We ran r2SCAN+rVV10 on Ca-substituted polar orthorhombic Hf0.5Zr0.5O2 with Ca on 3.12% of cation sites and 1.56% of the O sites vacant to compensate it ((111) epitaxial film, biaxial strain of +3%, alloy modelled by one Zr16Hf15CaO63 SQS, spatially uniform switching where the spacer layers turn polar and the polar layers turn into spacers) (remark: not checked against measurements) and found that its switching barrier is 56.4 meV per formula unit, its energy of the reversed state relative to the start, with the dopants left in place is 7.4 meV per formula unit, its spontaneous polarization (half the charge switched along c) is 40.7 μC/cm² and its spontaneous polarization (normal to the film) is 22.8 μC/cm².
When an O vacancy with 2 H added, near the interface between amorphous SiO2 and the amorphous InGaZnO4 beneath it (model 2) (in the amorphous SiO2, 5.7 Å away from interface 1) is calculated with r2SCAN (remark: one site in one model; the passivant doesn't stay bonded at the defect; includes a wider rearrangement of the stack; its depth differs with its charge; not checked against measurements), the passivation reaction energy (negative if exothermic) exchanging atoms with H2 molecules (Fermi level at mid-gap of amorphous InGaZnO4) is -0.76 eV.
We ran PBEsol on r2SCAN+rVV10 geometries on a (111)-oriented rock-salt MgO/BeO superlattice (space group C2/m, 5 then 1 cation planes repeated, stress-free, pseudocubic axes c ≥ b ≥ a) (remark: this method missed its lab check) and found that its optical permittivity along a is 3.13, its optical permittivity along b is 3.13 and its optical permittivity along c is 3.14.
When splitting of chemisorbed CNH into adsorbed CN and a hydrogen adatom on Si-terminated WSi2(112) with the tetragonal structure is calculated with optB88-vdW//rev-vdW-DF2 (remark: not checked against measurements; the surface itself rearranges), the reaction energy (each species adsorbed separately) is -0.35 eV.